First-principles data

## monoclinic Tb₂SeS₃ [Cc]
r2SCAN results
density ρ: 6.45 g cm⁻³
DOS(E_F): 0.015 per eV per atom

## orthorhombic BaFe₂Te₃ [Amm2]
r2SCAN+rVV10 results
density ρ: 5.81 g cm⁻³
energy relative to competing phases: 36 meV atom⁻¹
cohesive energy: 4.00 eV atom⁻¹

## monoclinic RbAuSe₂ [P2/m]
r2SCAN+rVV10 results
density ρ: 6.01 g cm⁻³
cohesive energy: 3.15 eV atom⁻¹

## hexagonal Sc₂Be₃Zn [P6₃/mmc]
r2SCAN results
density ρ: 3.66 g cm⁻³
energy relative to competing phases: 99 meV atom⁻¹
cohesive energy: 3.65 eV atom⁻¹
DOS(E_F): 0.57 per eV per atom

## FePd2Cd [I4/mmm]
r2SCAN results
density ρ: 10.27 g cm⁻³
energy relative to competing phases: 85 meV atom⁻¹
cohesive energy: 3.69 eV atom⁻¹
DOS(E_F): 0.56 per eV per atom

## orthorhombic thallium trifluoride (TlF₃) [Pnma]
r2SCAN results
density ρ: 8.66 g cm⁻³
energy relative to competing phases: -833 meV atom⁻¹
cohesive energy: 3.19 eV atom⁻¹
measured: density 8.65 g/cm³ (orthorhombic)

## rhombohedral Ba₈Au₃ [R-3m]
r2SCAN results
density ρ: 4.74 g cm⁻³
cohesive energy: 2.87 eV atom⁻¹

## NaMnRuBr6 [P312]
r2SCAN+U+rVV10 results
density ρ: 4.47 g cm⁻³

## orthorhombic niobium(V) oxide (Nb₂O₅) [Cmmm], ISPIN = 1
r2SCAN results
density ρ: 4.56 g cm⁻³
cohesive energy: 6.73 eV atom⁻¹
measured: Nb2O5 (phase not stated): density 4.47 g/cm³ (given as specific gravity), cohesive energy 6.85 eV per atom (atomization enthalpy at 298 K, from measured heats, thermochemical cycle)

## trigonal Lu₃SeI₇ [P3m1]
rev-vdW-DF2 results
density ρ: 5.98 g cm⁻³
energy relative to competing phases: 19 meV atom⁻¹

## rhombohedral CuCoO₃ [R-3]
r2SCAN+U results
density ρ: 6.31 g cm⁻³
energy relative to competing phases: 39 meV atom⁻¹

## Rb2TiTe3 [Cmcm]
PBE results
density ρ: 4.07 g cm⁻³
energy relative to competing phases: -63 meV atom⁻¹
cohesive energy: 3.26 eV atom⁻¹

## CaCu5-type ThCo₅
PBE results
density ρ: 10.29 g cm⁻³
energy relative to competing phases: 11 meV atom⁻¹
cohesive energy: 5.37 eV atom⁻¹
DOS(E_F): 1.40 per eV per atom

## RhIrO4 [P-421m]
PBEsol results
density ρ: 9.57 g cm⁻³
DOS(E_F): 0.48 per eV per atom

## tetragonal ZrCo₂Si₂ [I4/mmm]
r2SCAN results
density ρ: 6.63 g cm⁻³
energy relative to competing phases: -60 meV atom⁻¹
cohesive energy: 5.64 eV atom⁻¹
DOS(E_F): 0.41 per eV per atom

## U3HfN4 [I4/mmm]
r2SCAN results
density ρ: 14.32 g cm⁻³
energy relative to competing phases: 79 meV atom⁻¹
cohesive energy: 6.81 eV atom⁻¹
DOS(E_F): 0.91 per eV per atom

## KCeAuS3 [Cmcm]
r2SCAN+rVV10 results
density ρ: 5.33 g cm⁻³
energy relative to competing phases: 17 meV atom⁻¹
cohesive energy: 4.51 eV atom⁻¹

## cubic distrontium silicide
r2SCAN+rVV10 results
density ρ: 3.08 g cm⁻³
energy relative to competing phases: 19 meV atom⁻¹
cohesive energy: 3.36 eV atom⁻¹

## monoclinic MnRuBr₅ [C2]
r2SCAN+U+rVV10 results
density ρ: 4.70 g cm⁻³
energy relative to competing phases: 59 meV atom⁻¹

## monoclinic manganese sesquioxide (Mn₂O₃) [C2/c]
r2SCAN+rVV10 results
density ρ: 5.19 g cm⁻³
energy relative to competing phases: 25 meV atom⁻¹
cohesive energy: 5.19 eV atom⁻¹
measured: Mn2O3 (phase not stated): density 4.9 g/cm³, cohesive energy 4.71 eV per atom (heats of formation)

## cubic HfRuSb [F-43m]
PBE results
density ρ: 10.55 g cm⁻³
energy relative to competing phases: 41 meV atom⁻¹
cohesive energy: 5.79 eV atom⁻¹
DOS(E_F): 1.23 per eV per atom

## orthorhombic antimony(III) oxide (Sb₂O₃) [Pnma]
r2SCAN results
density ρ: 5.25 g cm⁻³
cohesive energy: 4.11 eV atom⁻¹
measured: Sb2O3 (phase not stated): density 5.67 g/cm³ (printed as specific gravity), cohesive energy 4.14 eV per atom (heats of formation)

## KZnP [P213]
r2SCAN results
density ρ: 3.14 g cm⁻³
energy relative to competing phases: 106 meV atom⁻¹
cohesive energy: 2.39 eV atom⁻¹

## monoclinic YIn₃Cl₆ [P2₁/c]
r2SCAN+rVV10 results
density ρ: 3.60 g cm⁻³
energy relative to competing phases: 35 meV atom⁻¹
cohesive energy: 3.68 eV atom⁻¹